Simulation summary

Q: What does r2SCAN+U give for Mg<sub>3</sub>Co<sub>3</sub>(AsO<sub>4</sub>)<sub>4</sub> [P2<sub>1</sub>/c]?
A: The m<sub>h</sub>* (∥ b) is 29 m₀ and the effective hole mass along a direction tilted 4° from the normal to the a–b plane is 42 m₀.